Relaxed structures from a DFT study of an Al vacancy near the interface of Al2O3 on Al0.25Ga0.75N(0001)

They can include metastable forms and reference structures, such as a clean host or a free molecule. Learned potentials proposed many of the starting structures, and made any amorphous part.

A periodic cell (Al70Ga56H4N75O79, charge -3), relaxed in HSE06:
284
Lattice="11.4785 0 0 -0.4415 11.47 0 -0.3357 -0.4538 23.5157" pbc="T T T"
N 0.791 10.101 0.039
N 2.541 4.02 0.096
N 7.853 5.499 0.072
N 0.344 1.68 0.174
N 8.72 2.399 0.168
N 10.964 4.793 0.153
N 4.715 6.304 0.214
N 6.929 8.591 0.187
N 3.967 9.329 0.239
N 6.553 0.139 0.257
N 1.742 7.095 0.305
N 10.052 7.849 0.333
N 9.114 10.921 0.335
Al 5.198 1.459 0.741
Ga 7.339 3.717 0.722
Ga 2.183 2.18 0.784
Ga 10.488 2.989 0.796
Ga 4.317 4.463 0.779
Ga 9.58 6.005 0.838
Ga 6.542 6.768 0.8
Ga 2.578 10.651 0.818
Ga 10.967 11.35 0.824
Al 8.262 0.715 0.906
Ga 1.247 5.255 0.851
Al 3.491 7.597 0.886
Ga 0.373 8.382 0.891
Ga 8.673 9.097 0.918
Al 5.665 9.846 0.868
N 5.449 1.47 2.538
N 1.976 2.34 2.622
N 10.463 2.978 2.732
N 7.399 3.77 2.7
N 4.316 4.491 2.727
N 2.501 10.466 2.653
N 8.283 0.659 2.78
N 1.229 5.351 2.786
N 9.607 6.02 2.782
N 6.524 6.807 2.75
N 3.419 7.534 2.762
N 0.358 8.303 2.821
N 8.721 9.086 2.832
N 5.669 9.892 2.75
N 10.949 11.372 2.759
Al 6.488 0.214 3.317
Ga 0.395 1.71 3.345
Ga 8.7 2.476 3.348
Ga 5.612 3.146 3.299
Ga 2.539 3.947 3.336
Ga 3.845 9.411 3.346
Ga 10.957 4.74 3.376
Ga 7.831 5.511 3.368
Ga 4.748 6.267 3.358
Al 1.682 7.074 3.382
Ga 10.067 7.806 3.394
Ga 6.94 8.593 3.411
Ga 0.849 10.147 3.398
Ga 9.186 10.891 3.401
N 6.522 0.179 5.244
N 0.293 1.726 5.326
N 8.766 2.479 5.327
N 5.639 3.218 5.284
N 2.535 3.992 5.311
N 7.807 5.549 5.331
N 4.795 6.308 5.33
N 1.661 7.047 5.296
N 3.839 9.382 5.32
N 10.921 4.71 5.354
N 10.025 7.835 5.356
N 6.983 8.564 5.374
N 0.814 10.123 5.365
N 9.174 10.836 5.367
N 3.385 0.895 5.633
Ga 8.274 0.678 5.91
Ga 5.139 1.423 5.869
Ga 2.099 2.185 5.92
Al 10.495 2.954 5.935
Ga 7.394 3.729 5.907
Ga 4.311 4.492 5.881
Ga 1.224 5.256 5.937
Ga 9.601 6.024 5.919
Al 6.524 6.808 5.911
Ga 3.433 7.588 5.908
Ga 0.343 8.339 5.932
Al 8.729 9.088 5.931
Ga 5.617 9.883 5.905
Al 2.546 10.641 5.94
Ga -0.079 -0.073 5.955
N 4.266 4.491 7.845
N 6.53 6.806 7.811
N 8.748 9.096 7.84
N -0.059 -0.052 7.936
N 8.289 0.703 7.892
N 5.202 1.454 7.892
N 10.485 2.908 7.866
N 7.434 3.707 7.88
N 1.244 5.234 7.94
N 9.613 6.01 7.875
N 3.434 7.609 7.885
N 0.336 8.309 7.901
N 5.583 9.875 7.877
N 2.55 10.547 7.88
N 2.021 2.257 7.975
Ga 3.391 0.918 8.376
Al 8.74 2.45 8.447
Ga 5.625 3.232 8.436
Ga 4.753 6.287 8.408
Ga 6.954 8.62 8.43
Ga 6.504 0.193 8.5
Al 0.324 1.694 8.537
Al 2.563 3.971 8.477
Ga 10.906 4.715 8.492
Ga 7.838 5.52 8.459
Ga 1.675 7.054 8.498
Ga 10.053 7.79 8.498
Al 3.856 9.366 8.477
Ga 0.803 10.087 8.54
Ga 9.196 10.889 8.486
N 8.769 2.474 10.342
N 4.768 6.276 10.343
N 3.365 0.886 10.447
N 5.6 3.277 10.39
N 2.651 3.99 10.404
N 7.808 5.536 10.421
N 6.938 8.694 10.379
N 3.86 9.406 10.386
N 9.211 10.88 10.448
N 6.467 0.2 10.481
N 0.289 1.677 10.507
N 10.87 4.697 10.48
N 1.69 7.027 10.493
N 10.059 7.756 10.459
N 0.843 10.039 10.519
Ga 7.397 3.715 10.909
Ga 1.229 5.197 10.884
Ga 8.282 0.689 11.046
Ga 5.108 1.508 10.988
Ga 2.09 2.217 11.016
Al 10.45 2.93 11.032
Al 4.378 4.561 10.986
Ga 6.502 6.866 10.95
Ga 3.493 7.594 10.966
Ga 8.746 9.105 10.988
Al 5.596 9.906 10.988
Ga 0.338 8.255 11.141
Al 2.554 10.612 11.088
Ga -0.064 -0.185 11.174
Ga 9.535 6.007 11.163
H 8.354 0.738 12.586
O 1.137 4.976 12.723
O 6.598 7.34 12.725
O 5.341 9.902 12.736
O 4.738 2.012 12.842
O 7.329 3.371 12.752
O 4.723 4.754 12.765
O 3.877 7.479 12.777
O 9.064 8.959 12.819
O 10.399 2.969 12.867
O 2.592 10.795 12.907
O 1.882 2.411 12.974
O 9 6.113 13.01
O -0.249 10.716 12.989
O 0.23 7.869 13.056
Al 5.683 3.371 13.622
Al 0.524 3.522 13.64
Al 8.156 7.645 13.55
Al 8.75 2.848 13.739
Al 5.322 8.288 13.69
Al 3.989 6.04 13.796
Al 0.823 6.359 13.781
Al 4.165 10.726 13.829
Al 10.571 9.192 13.937
Al 3.327 2.146 13.971
Al 1.131 11.156 14.179
O 8.669 1.277 14.613
O -0.382 5.376 14.607
O 2.403 6.164 14.641
O 5.525 0.4 14.823
Al 9.322 5.708 14.799
O 6.964 8.558 14.75
O 4.148 3.498 14.861
O 5.102 6.775 14.913
O 4.244 9.3 14.867
O 3.081 0.695 15.007
O 0.417 0.81 15.026
O 9.013 3.954 15.042
O 9.58 7.611 14.989
O 6.684 2.907 15.086
O 0.743 9.66 15.127
O 9.471 10.196 15.106
Al 10.152 0.449 15.236
Al 7.03 1.081 15.435
O 0.832 3.35 15.378
O 7.512 5.847 15.533
Al 8.01 9.533 15.834
Al 6.507 7.237 16.006
Al 7.495 4.133 16.184
Al -0.123 4.736 16.317
Al 4.493 0.757 16.373
Al 2.352 6.343 16.413
O 7.264 11 16.393
Al 0.537 1.918 16.536
Al 4.354 3.845 16.604
Al 4.024 9.024 16.559
O 10.287 1.292 16.747
O 2.504 8.097 16.708
O 9.738 5.695 16.806
Al 0.981 9.114 16.775
O 0.74 6.13 16.866
Al 9.64 7.474 16.917
O 6.152 1.323 17.037
O 7.978 8.166 16.972
O 3.823 2.263 17.188
O 5.936 4.406 17.241
O 5.308 7.944 17.215
O 3.272 5.114 17.27
O 10.797 8.784 17.299
O 3.952 10.653 17.289
O -0.205 3.4 17.531
O 8.498 3.7 17.656
Al 7.171 0.273 17.925
O 1.449 1.268 17.935
Al 9.618 2.382 17.944
O 1.558 9.796 18.355
O 8.495 1.099 18.632
Al 9.089 5.244 18.552
O 9.722 7.125 18.848
Al 3.366 2.266 18.915
Al 5.065 7.588 18.947
Al 10.27 9.202 18.994
Al 1.518 -0.081 19.083
Al 5.912 4.566 19.079
O 5.899 10.7 19.08
O 2.12 3.584 19.188
Al 2.932 5.223 19.245
O 3.733 8.729 19.225
O 8.668 10.02 19.174
Al 4.073 10.568 19.219
O -0.642 10.912 19.2
Al 0.282 3.375 19.325
O 4.652 5.922 19.265
O 1.69 6.561 19.346
O 3.395 0.523 19.422
O 10.665 4.86 19.428
O 10.559 2.066 19.469
O 4.833 3.209 19.549
Al 1.939 8.367 19.529
Al 9.843 0.393 19.569
O 7.555 5.126 19.57
Al -0.187 6.568 19.69
Al 7.108 9.602 19.727
O 6.498 8.013 19.793
O 0.119 8.41 19.945
O 1.59 -0.345 20.993
O 6.743 2.044 21.195
O 0.551 3.562 21.194
O 3.065 5.038 21.152
O 3.964 10.526 21.158
O 9.276 0.522 21.284
O 2.05 8.592 21.331
O 3.389 2.203 21.35
O 5.806 4.72 21.398
O 10.794 6.269 21.444
Al 5.253 2.874 21.481
O 8.958 3.775 21.484
Al 7.605 5.052 21.549
O 7.237 9.671 21.486
Al 3.168 0.374 21.591
O 8.021 6.851 21.6
O 4.819 7.562 21.567
O 10.003 9.193 21.584
Al 0.48 9.533 21.647
Al 8.337 2.046 21.806
Al 2.243 3.563 21.761
Al 10.606 4.459 21.787
Al 6.623 7.991 21.774
Al 4.467 5.822 21.88
Al 3.665 8.929 21.921
Al 9.63 7.46 22.032
Al 8.742 10.394 22.045
H -0.02 1.192 22.674
H 6.271 -0.377 22.756
H 1.379 6.669 22.803
N 3.162 0.445 23.512
N 5.241 2.754 23.494

A periodic cell (Al141Ga112H8N150O158, charge +4, net moment 1 μB), relaxed in HSE06:
569
Lattice="11.037 11.47 0 -11.92 11.47 0 -0.3357 -0.4538 23.5157" pbc="T T T"
N -8.466 12.366 0.031
N 3.036 12.351 0.013
N 5.122 14.64 0.043
N 0.31 21.549 0.049
N 2.528 4.012 0.101
N -0.538 4.792 0.105
N -3.642 5.487 0.068
N 0.791 10.091 0.063
N 8.263 13.863 0.146
N 2.072 15.463 0.107
N -0.995 16.254 0.103
N -4.114 16.933 0.091
N 0.318 1.679 0.163
N 4.693 6.267 0.228
N -4.561 8.582 0.189
N 6.901 8.576 0.191
N -7.545 9.33 0.226
N 3.934 9.32 0.249
N -0.1 13.149 0.196
N -3.222 13.86 0.173
N 4.262 17.752 0.198
N 1.727 7.084 0.28
N -1.442 7.841 0.322
Ga -8.944 10.592 0.327
N -2.383 10.922 0.331
N 9.092 10.912 0.321
N 6.075 11.624 0.311
N 1.276 18.545 0.272
N -1.908 19.299 0.322
N -5.429 11.626 0.404
N -6.366 14.571 0.449
Ga -9.788 13.676 0.636
Ga -1.038 3.02 0.73
Ga 2.557 10.62 0.75
Al 4.714 12.921 0.717
Ga 1.73 13.64 0.711
Ga -1.458 14.464 0.744
Ga 6.886 15.184 0.67
Ga 3.861 15.916 0.743
Ga 1.205 5.267 0.783
Ga -1.916 6.002 0.793
Ga -4.943 6.747 0.763
Al 3.477 7.573 0.848
Ga 0.349 8.358 0.844
Al -5.805 9.814 0.842
Ga -0.529 11.338 0.797
Ga 10.91 11.354 0.766
Al -6.818 12.865 0.827
Ga -4.586 15.163 0.755
Ga -7.617 15.927 0.821
Ga 0.758 16.699 0.785
Ga -2.378 17.442 0.791
Ga -5.4 18.219 0.79
Al 3.031 19.018 0.803
Ga -0.12 19.785 0.809
Ga -2.806 9.09 0.885
Ga 8.637 9.081 0.885
Al 5.646 9.828 0.853
Al -3.645 12.186 0.895
Al 7.811 12.187 0.859
N 1.916 2.381 2.584
N -1.002 2.978 2.697
N -4.962 6.784 2.729
N 3.393 7.565 2.739
N -5.784 9.856 2.747
N 5.653 9.886 2.743
N 2.546 10.669 2.715
N -0.53 11.374 2.744
N 10.928 11.385 2.726
N 7.775 12.156 2.745
N 4.716 12.857 2.667
N 1.702 13.637 2.693
N -1.41 14.434 2.705
N 6.934 15.194 2.678
N 3.855 15.94 2.71
N 0.787 16.774 2.746
N 2.949 19.019 2.707
N 4.283 4.508 2.796
N 1.212 5.33 2.751
N -1.878 6.016 2.757
N 6.516 6.79 2.75
N 0.39 8.317 2.788
N -2.734 9.09 2.807
N 8.718 9.087 2.81
N -3.681 12.149 2.776
N -4.519 15.175 2.762
N -2.321 17.461 2.755
N -0.054 19.766 2.766
N -6.901 12.707 2.922
Ga 3.858 9.375 3.346
Al 6.033 11.648 3.333
Al 2.99 12.399 3.331
Ga 8.252 13.949 3.343
Ga 5.182 14.645 3.311
Ga 2.093 15.432 3.338
Ga 4.335 17.677 3.346
Ga 0.284 1.709 3.36
Ga 2.527 4.055 3.366
Ga -0.548 4.759 3.372
Ga -3.645 5.483 3.351
Ga 4.744 6.313 3.378
Al 1.676 7.07 3.369
Ga -1.392 7.8 3.379
Ga -4.443 8.516 3.41
Ga 6.931 8.575 3.406
Ga 0.811 10.123 3.394
Ga -2.284 10.881 3.399
Ga 9.077 10.893 3.386
Al -5.316 11.561 3.417
Ga -0.075 13.166 3.354
Ga -3.168 13.942 3.387
Ga -6.293 14.725 3.359
Ga -0.975 16.203 3.379
Ga -4.098 16.969 3.38
Al 1.232 18.49 3.376
Ga -1.915 19.227 3.376
Ga -7.334 9.09 3.456
Ga -0.014 21.476 3.5
N -7.915 12.039 3.572
N -8.084 12.143 4.825
N 6.081 11.646 5.233
N 2.965 12.369 5.25
N 0.292 1.723 5.309
N -2.715 2.47 5.3
N 2.548 4.001 5.308
N -0.549 4.704 5.338
N -3.665 5.535 5.304
N -6.678 6.301 5.296
N 4.799 6.327 5.33
N 1.671 7.053 5.27
N -1.433 7.831 5.33
N -7.6 9.332 5.291
N 3.845 9.392 5.297
N -10.643 10.147 5.314
N 0.836 10.13 5.339
N -2.274 10.826 5.347
N 9.185 10.845 5.332
N -5.313 11.611 5.277
N -0.122 13.193 5.312
N -3.118 13.943 5.337
N -6.245 14.727 5.302
N 5.198 14.678 5.269
N 2.102 15.447 5.289
N -0.989 16.181 5.338
N -4.093 17.035 5.327
N 1.229 18.505 5.265
N -1.869 19.32 5.32
N -4.47 8.544 5.353
N 6.997 8.569 5.353
Ga -4.082 3.733 5.92
Ga 4.339 4.535 5.923
Ga -1.881 6.032 5.927
Al -4.939 6.787 5.918
Al 6.539 6.82 5.925
Ga 3.433 7.601 5.929
Ga 0.35 8.345 5.944
Al -2.716 9.079 5.945
Al 8.733 9.087 5.935
Ga 5.632 9.872 5.918
Al -8.899 10.548 5.852
Al 2.558 10.636 5.927
Ga 7.827 12.151 5.933
Ga -6.562 12.949 5.899
Ga 4.731 12.894 5.902
Ga 1.662 13.659 5.949
Ga -4.457 15.231 5.939
Ga 3.876 15.954 5.896
Ga -2.302 17.497 5.936
Ga 2.988 18.982 5.949
Ga -0.116 -0.065 6.005
Al -1.041 2.985 5.955
Ga 1.193 5.326 5.97
Ga -5.78 9.848 5.964
Ga -0.503 11.391 5.973
Ga -3.552 12.145 5.962
Al -1.394 14.43 5.961
Ga 0.783 16.704 5.957
Ga -0.091 19.752 5.965
Ga 1.833 2.466 6.082
N -8.891 10.635 7.731
N 4.275 4.504 7.844
N -4.941 6.807 7.797
N 6.544 6.815 7.804
N -2.717 9.1 7.832
N 8.765 9.105 7.822
N 2.573 10.612 7.825
N -6.754 12.921 7.808
N 4.725 12.918 7.849
N 3.833 15.97 7.829
N -0.048 -0.044 7.924
N 2.05 2.247 7.937
N -0.976 2.906 7.853
N -4.038 3.702 7.866
N 1.254 5.233 7.928
N -1.857 6.013 7.863
N -8.041 7.625 7.869
N 3.436 7.629 7.873
N 0.353 8.321 7.887
N -5.88 9.873 7.871
N 5.593 9.88 7.861
N -0.489 11.423 7.925
N -3.618 12.178 7.9
N 7.851 12.176 7.881
N 1.625 13.703 7.922
N -1.407 14.383 7.865
N -4.467 15.177 7.879
N 0.819 16.704 7.922
N -2.286 17.493 7.867
N -0.077 19.797 7.882
Ga -6.707 6.292 8.431
Ga 4.769 6.32 8.427
Ga 6.967 8.627 8.447
Ga -6.277 14.722 8.445
Ga 5.188 14.704 8.448
Al -2.736 2.451 8.47
Al 2.588 4.013 8.519
Ga -0.574 4.728 8.523
Ga -3.632 5.521 8.478
Ga 1.685 7.072 8.524
Ga -1.411 7.795 8.519
Ga -4.496 8.606 8.46
Al -7.611 9.381 8.459
Al 3.863 9.388 8.476
Ga -10.656 10.103 8.531
Ga 0.82 10.101 8.548
Ga -2.264 10.883 8.523
Ga 9.186 10.884 8.516
Ga -5.398 11.664 8.509
Ga 6.059 11.666 8.51
Ga -8.504 12.398 8.492
Ga 2.961 12.395 8.517
Al -3.152 13.925 8.476
Al 2.138 15.441 8.488
Ga -1.002 16.193 8.518
Ga -4.067 17.006 8.481
Ga 1.245 18.518 8.526
Ga -1.858 19.272 8.519
Al 0.302 1.689 8.588
Al -0.098 13.163 8.555
N -2.697 2.474 10.343
N -6.703 6.283 10.339
N 4.776 6.285 10.336
N -7.625 9.424 10.342
N 2.658 3.987 10.402
N -3.662 5.539 10.418
N -4.533 8.7 10.379
N 6.948 8.705 10.374
N 3.861 9.419 10.367
N 9.223 10.888 10.449
N -8.55 12.37 10.441
N -3.132 13.943 10.351
N -6.308 14.742 10.367
N 5.167 14.745 10.377
N 2.217 15.456 10.394
N -4.099 17.014 10.419
N 0.305 1.686 10.504
N -0.597 4.701 10.48
N 1.699 7.034 10.485
N -1.41 7.762 10.458
N 0.857 10.047 10.507
N -10.617 10.054 10.479
N -2.256 10.886 10.459
N -5.458 11.682 10.451
N 6.028 11.682 10.465
N 2.934 12.366 10.48
N -0.128 13.156 10.499
N -1.034 16.176 10.48
N 1.26 18.504 10.482
N -1.847 19.241 10.453
Ga -4.072 3.72 10.926
Ga 1.235 5.212 10.906
Ga -4.502 15.192 10.919
Ga 0.802 16.671 10.905
Al 4.397 4.57 10.99
Ga -4.968 6.866 10.974
Ga 6.511 6.872 10.965
Ga -7.975 7.603 10.976
Ga 3.502 7.606 10.979
Ga -2.722 9.11 11.017
Ga 8.751 9.111 11.011
Al -5.88 9.911 10.981
Al 5.6 9.914 10.994
Ga -6.789 12.988 11.021
Ga 4.687 12.988 11.036
Al -1.449 14.407 11.05
Al 3.947 16.034 10.998
Ga 2.088 2.236 11.075
Al -1.024 2.94 11.059
Al -8.919 10.608 11.095
Al 2.56 10.606 11.117
Ga -3.63 12.162 11.065
Ga 7.843 12.163 11.066
Ga 1.653 13.702 11.076
Ga -1.938 6.017 11.184
Ga 0.345 8.263 11.158
Ga -11.976 11.283 11.191
Ga -0.49 11.292 11.197
Ga -2.37 17.488 11.175
Ga -0.092 19.731 11.152
H -3.631 12.174 12.602
H 7.897 12.184 12.603
O 1.162 4.994 12.725
O -4.866 7.355 12.73
O 6.605 7.354 12.724
O -6.151 9.911 12.713
O 5.337 9.911 12.73
O -4.576 14.834 12.742
O -7.162 16.238 12.742
O 0.722 16.462 12.73
O -7.593 7.485 12.771
O 3.884 7.48 12.774
O -2.396 8.959 12.831
O -7.184 13.489 12.825
O 4.302 13.498 12.846
O 6.897 14.837 12.751
O 4.304 16.24 12.758
O -2.844 20.428 12.824
O -1.075 2.981 12.874
O -8.888 10.792 12.877
O 2.596 10.791 12.908
O -1.503 14.451 12.87
O 1.873 2.427 12.982
O -2.47 6.112 13.009
O -0.233 10.734 12.996
O 1.444 13.9 12.994
O -2.906 17.592 12.997
O -0.194 19.345 13.042
O -0.673 22.183 12.981
O 0.242 7.875 13.051
Al -3.308 7.649 13.569
Al -6.221 14.85 13.612
Al 5.254 14.856 13.634
Al -3.762 19.119 13.56
Al 0.503 3.576 13.673
Al -6.145 8.303 13.691
Al 5.326 8.298 13.694
Al -3.151 14.319 13.744
Al 0.083 15.028 13.674
Al -2.727 2.849 13.761
Al 4.004 6.038 13.795
Al 0.842 6.376 13.793
Al -7.319 10.745 13.815
Al 4.168 10.738 13.836
Al 3.561 17.517 13.804
Al 0.406 17.846 13.79
Al -0.889 9.2 13.954
Al -8.594 13.625 13.967
Al 2.893 13.628 13.989
Al -1.343 20.651 13.951
Al -10.335 11.142 14.181
Al 1.148 11.156 14.199
O -0.36 5.347 14.594
O 2.419 6.168 14.647
O 8.256 12.745 14.626
O -3.212 12.751 14.617
O -0.797 16.841 14.609
O 1.977 17.648 14.658
Al -2.143 5.702 14.798
O -4.506 8.569 14.756
O 6.974 8.567 14.753
O -7.24 9.316 14.847
O -6.354 11.867 14.792
O 5.109 11.871 14.817
O -7.768 15 14.807
O 3.719 14.996 14.849
Al -2.573 17.182 14.773
O -6.371 6.798 14.92
O 5.113 6.778 14.912
O 4.247 9.306 14.863
O -1.884 7.595 14.994
O -8.798 12.129 14.957
O 2.667 12.151 14.994
O -2.881 15.433 15.04
O -2.303 19.075 14.981
O 0.448 0.789 15.062
O -2.444 3.953 15.059
O 0.748 9.645 15.125
O -1.988 10.194 15.121
O 9.486 10.189 15.117
O 0.009 12.27 15.082
O -5.216 14.378 15.067
O 6.266 14.38 15.082
O 0.319 21.11 15.122
Al -1.742 11.916 15.267
Al 9.729 11.91 15.259
O 0.845 3.347 15.401
Al -4.857 12.553 15.42
Al 6.608 12.554 15.437
O 0.399 14.827 15.411
O -3.953 5.851 15.535
O -4.371 17.342 15.501
Al -3.458 9.542 15.839
Al 8.008 9.55 15.839
Al -4.958 7.243 16.008
Al 6.517 7.241 15.997
Al -4.4 15.621 16.141
Al -3.97 4.138 16.185
Al -0.121 4.739 16.33
Al -7.383 12.205 16.314
Al -0.559 16.216 16.335
Al 2.358 6.348 16.414
O -4.194 11.014 16.399
O 7.278 11.016 16.413
Al 4.077 12.219 16.353
Al 1.92 17.808 16.428
Al 0.539 1.93 16.536
Al -7.444 9.017 16.525
Al 4.029 9.029 16.549
Al -7.571 15.331 16.54
Al 0.105 13.405 16.565
Al 3.915 15.32 16.592
O 2.517 8.097 16.736
O -1.158 1.272 16.786
O -1.727 5.682 16.821
O -8.953 8.092 16.755
Al 0.986 9.103 16.773
O -1.613 12.759 16.788
O -2.172 17.169 16.839
Al 0.555 20.568 16.769
O 0.744 6.136 16.867
Al -1.837 7.464 16.913
O 0.307 17.607 16.892
Al -2.268 18.946 16.881
O -3.493 8.174 16.984
O -5.772 12.796 17.02
O 5.71 12.807 17.035
O -3.92 19.648 16.977
O -8.114 13.722 17.051
O 3.369 13.728 17.133
O -5.991 15.925 17.143
O -6.173 7.955 17.228
O 5.317 7.953 17.217
O 5.491 15.883 17.231
O 3.26 5.091 17.277
O -0.677 8.769 17.307
O -7.532 10.649 17.286
O 3.948 10.657 17.299
O 2.833 16.577 17.304
O -1.102 20.238 17.303
O -0.199 3.404 17.558
O -0.66 14.891 17.562
O -2.984 3.697 17.674
O -3.449 15.181 17.656
Al -4.753 11.753 17.914
Al 6.715 11.758 17.932
Al -1.868 2.374 17.954
O -10.39 12.782 17.984
O 1.062 12.816 18.023
Al -2.324 13.862 17.95
O -9.896 9.802 18.369
O 1.553 9.804 18.365
Al -2.403 5.24 18.559
Al -2.854 16.714 18.552
O -3.452 12.584 18.655
O 8.045 12.568 18.654
Al -8.773 13.668 18.667
Al 2.792 13.694 18.8
O -1.762 7.089 18.864
Al -6.408 7.577 18.94
Al 5.053 7.592 18.932
Al -6.034 16.066 18.929
O -2.194 18.61 18.888
Al -1.2 9.228 18.97
Al 5.442 16.007 19.044
Al -1.679 20.635 18.966
O -5.583 10.708 19.078
O 5.891 10.706 19.089
Al -10.427 11.364 19.093
Al 1.071 11.385 19.107
O 2.097 3.574 19.213
Al 2.92 5.219 19.212
O -2.802 10.024 19.233
O 8.669 10.01 19.242
Al -7.394 10.573 19.169
Al 4.071 10.567 19.208
O -0.645 10.938 19.188
O 1.651 15.062 19.235
Al 2.482 16.682 19.243
O -1.085 22.358 19.201
Al 0.261 3.361 19.34
O 4.647 5.922 19.267
O -7.728 8.731 19.344
O 3.729 8.728 19.273
Al -0.178 14.824 19.336
O 4.204 17.392 19.322
O 1.673 6.557 19.35
O -7.132 14.688 19.387
O 1.236 18.034 19.376
O -0.909 2.036 19.478
O -0.848 4.825 19.525
Al 1.93 8.363 19.522
O -8.518 12.02 19.472
O 2.944 11.99 19.476
O -1.391 13.542 19.487
O 4.326 14.667 19.528
O -1.309 16.308 19.522
Al 1.497 19.829 19.517
O -3.96 5.112 19.578
Al 9.393 11.844 19.563
Al -2.092 11.873 19.569
O -4.428 16.587 19.565
Al -0.193 6.572 19.689
Al -4.38 9.61 19.728
Al 7.083 9.6 19.728
Al -0.633 18.033 19.698
O -4.993 8.017 19.817
O 6.471 8.008 19.817
O 0.099 8.428 19.956
O -0.326 19.906 19.962
O -10.33 11.136 21.02
O 1.13 11.118 21.022
O 3.043 5.039 21.144
Al -6.725 14.343 21.114
O 0.548 3.512 21.223
O 3.971 10.519 21.193
O -7.488 10.555 21.197
O 6.251 13.452 21.221
O 0.081 14.989 21.22
O 2.587 16.508 21.18
O 2.028 8.575 21.345
O -2.673 12.003 21.297
O 8.839 11.988 21.295
O -5.282 13.447 21.285
O -9.447 8.616 21.359
Al -8.706 11.884 21.442
O 2.952 13.665 21.431
Al 4.763 14.31 21.391
O 5.346 16.129 21.43
O -2.556 3.752 21.476
Al -3.897 5.031 21.497
O -0.663 6.285 21.459
O -4.269 9.674 21.506
O 7.205 9.657 21.505
Al 2.73 11.836 21.538
O -8.445 13.703 21.453
O -3.036 15.219 21.479
O -6.178 16.087 21.456
Al -4.379 16.482 21.514
O -1.119 17.756 21.465
Al -0.028 20.976 21.538
O -3.463 6.83 21.61
O -6.645 7.536 21.617
O 4.8 7.527 21.612
O -1.472 9.198 21.634
Al 0.462 9.515 21.623
O -3.943 18.277 21.618
O -1.923 20.65 21.63
Al 2.245 3.572 21.727
Al -0.897 4.462 21.683
Al -4.844 7.979 21.746
Al 1.78 15.014 21.727
Al -1.363 15.92 21.682
Al 6.592 7.973 21.75
Al -7.777 8.901 21.783
Al -3.64 13.497 21.789
Al 7.868 13.499 21.758
Al 4.026 17.257 21.834
Al 4.445 5.789 21.875
Al 3.651 8.909 21.891
Al -1.852 7.456 22.006
Al -2.75 10.394 22.02
Al 8.712 10.382 22.008
Al -2.333 18.904 22.002
H -0.065 1.206 22.659
H -0.44 12.677 22.692
H 1.364 6.666 22.776
H 5.757 11.148 22.802
H 0.906 18.097 22.768
H -5.766 11.22 22.893
